Formula & Space group & System & Theory & Result \\
\hline
CuInSe2 & P-4m2 & +1% biaxial strain in the (001) plane & WC & energy difference ΔE with respect to the unstrained lattice 0.798 meV atom⁻¹; direction-averaged in-plane stress σ$_{ip}$ (positive for tension) 0.597 GPa \\
Mo6PbSe4S4 & P-1 & +1% biaxial strain in the (001) plane & GFN1-xTB (tight binding) & energy difference ΔE with respect to the unstrained lattice 0.936 meV atom⁻¹; direction-averaged in-plane stress σ$_{ip}$ (positive for tension) 0.862 GPa \\
W$_{2}$NbCrN$_{4}$ (tungsten niobium chromium nitride) & P3m1 & -1% equibiaxial strain in (0001) & CHGNet 0.3.0 (machine-learned potential) & energy difference ΔE with respect to the unstrained lattice 3.004 meV atom⁻¹; direction-averaged in-plane stress σ$_{ip}$ (positive for tension) -4.479 GPa \\
SiGe & P$\bar{6}$m2 & under uniaxial strain of -1.6% in the [11$\bar{2}$0] direction & PBE & energy difference ΔE with respect to the unstrained lattice 2.553 meV atom⁻¹; uniaxial stress (tension positive) -2.193 GPa \\